DFT results

one NH3 molecule on free-standing graphene with a six-atom hole (one ring) whose 6 rim atoms are replaced by N; RPBE-D3(0) on r²SCAN+rVV10 geometries (remark: r2SCAN+rVV10 missed its lab check on the few such cases measured; partly strain, at r2SCAN+rVV10's lattice constant); energy relative to the free gas (at the transition state for passing through): 0.165 eV; barrier to pass through the sheet from its physisorption well: 0.53 eV
one NO molecule on free-standing monolayer h-BN with a triangular nine-atom hole (six B and three N) whose 9 rim atoms each carry one H; RPBE-D3(0) on r²SCAN+rVV10 geometries (remark: r2SCAN+rVV10 missed its lab check on the few such cases measured; partly strain, at r2SCAN+rVV10's lattice constant; only a gas that has settled in a well meets a barrier); energy relative to the free gas (at the transition state for passing through): -0.069 eV